Computed values

formula & symmetry & system & method & remark & result \\
\hline
beta-Ga2O3 & C2/m & F on O's site, charge +1, at a 3-fold site of O, Cs symmetry & r²SCAN & - & length of the shortest F–Ga bond at the defect center 1.933 Å; total spin magnetic moment 0 Bohr magnetons \\
amorphous SiO2 with 4.1 OH per nm² & - & F atom (bonded to O of the surface) of reacted F2 (split into F (on Si) and FHO (with OH from the slab, with no bond to the surface)), coverage 0.69 per nm² & r²SCAN ΔSCF on r²SCAN+rVV10 geometries & not checked against measurements; one small patch, and a learned potential made the glass; the surface is metastable, as it has a lower form; other products may be lower; less sure, as electrons probably drifted into a level that the hole pulls down & ΔE$_B$(F 1s) relative to F-bound F in F$_2$ gas -3.93 eV; core-hole screening component of the F 1s XPS shift relative to F-bonded F in gaseous F$_2$ -2.72 eV \\
bare Co(0001) substrate & - & ordered monolayer of the amine C4H11N (R-NH2 → RNH2*, R = butyl), surface density 5.44 molecules per nm², 2 in each cell & r²SCAN+rVV10 on rev-vdW-DF2 geometries & this kind of calculation missed its lab check; such changes were mostly too negative & work function change upon coating -3.28 eV \\
substitutional Cl at the O site in a-InGaZnO with In:Ga:Zn = 10:1:1 & - & parent site O, CN = 4: Ga 1.86 Å, In 2.18 Å, In 2.24 Å, In 2.28 Å, Fermi level: CBM, references: ½Cl$_2$, ½O$_2$ & HSE06 & a learned potential made the glass; not checked against measurements; one site in one model; includes a lasting rearrangement of the glass & formation energy at charge +1 1.68 eV \\
As-for-S substitution in a freestanding monolayer of GaS & - & - & HSE06 & such sites, shapes and spins missed their lab check & total magnetic moment (spin only) in charge state -1 0.0 Bohr magnetons; minimum As–Ga distance for defect charge -1 2.41 Å; Bader (QTAIM) charge of the As atom, q = -1 -0.64 e \\
the gas-phase reaction SiCl(CH3)3 + cyclo[NHSiH2NHSiH2] → Si(CH3)3(NHSiH2NHSiH2Cl) & - & second reactant: a molecular model of a silazane ring of two Si; surface modeled: silicon nitride & PW6B95-D3(BJ)//ωB97X-D3(BJ) & not checked against measurements; a structure keeps a stray imaginary mode & enthalpy barrier at 298 K with respect to the free reactants on the singlet potential energy surface 81.9 kJ/mol \\
ring species cyclo[CH$_2$CH$_2$CH$_2$CH$_2$CH$_2$CH$_2$CHCH] adsorbed on Si-terminated PtSi(011), axes ordered b < a < c & - & - & rev-vdW-DF2 & this method missed its lab check & energy of adsorption (negative = exothermic) -1.88 eV; reaction energy of formation from gaseous CH$_4$ and gaseous H$_2$ 4.98 eV \\
V_N near the Al$_2$O$_3$/GaN(0001) interface & - & distance from interface 1 1.5 Å, within GaN, (0001) Ga-face in contact with Al$_2$O$_3$ & r²SCAN & one site in one model; shallow levels aren't counted; the defect moves or rebonds away from this site; includes a wider rearrangement of the stack & stable charge state at the VBM of GaN 3 e; lowest-energy charge state with the Fermi level at the GaN CBM 1 e \\
otherwise hydrogen-saturated 2×1 silicon (001) surface & - & band of the antisymmetric Si-H stretch of SiH2 bonded to Cl and Sn (one mode per cell) at the reacting site after the step SiH2Cl2(g) → SiH2Cl* + Cl* (at the two atoms of one dimer (bare Si and bare Sn)), cell area 2.4 nm² & PBEsol & not checked against measurements; the product may have lower forms & per-cell infrared absorption intensity for light polarized normal to the surface 3.2 km/mol \\
the reaction H2* → 2 H* on Ru(0001) precovered with 0.6 cymene per nm² & - & 1.59 nm² cell, cymene: p-cymene & rev-vdW-DF2 & this method missed its lab check on clean surfaces' barriers & E$_{TS}$ − E$_{IS}$, with the adsorbed reactant as initial state 0.01 eV; E$_{TS}$ − E(separately adsorbed products) 0.65 eV; saddle-point energy with respect to the gaseous reactant -0.47 eV \\
SiF$_3$-NHSiH$_3$ + NH$_3$ reaction in water (Si–N bond breaking, silicon nitride cluster model) & - & plus 3 explicit H2O, etchant conc. 1 M, proceeding associatively & PBE0-D3(BJ)/SMD//B3LYP-D4 & this method missed its lab check; no saddle was found, so a constrained structure stands in for it; in ωB97M-V/SMD it lies below a neighboring minimum, so is no barrier from that side & relative Gibbs energy of TS1 (Si-O bond forming and H transfer, 25 °C, separated reactants taken as zero) 30.0 kJ/mol \\
thermal ALD of RuAl on Al-terminated RuAl(100) from Ru(EtCp)2, then Al(CH3)3 & - & doses: 10 Pa for 2 s then 100 Pa for 10 s, with 5 s purges & a mean-field microkinetic model on r²SCAN+rVV10//rev-vdW-DF2 (worse than guessing on published processes) & this model missed its lab check; depends on steps whose barriers are unknown; the model has no sink for the precursor's carbon, so any that stays limits growth; no growth of RuAl, with solid C favoured; that may be false, as this functional puts deposition too far uphill & net Al atom uptake per ALD cycle at 100 °C 0.00 atoms/nm²; net Ru atom uptake per ALD cycle at 100 °C 0.00 atoms/nm² \\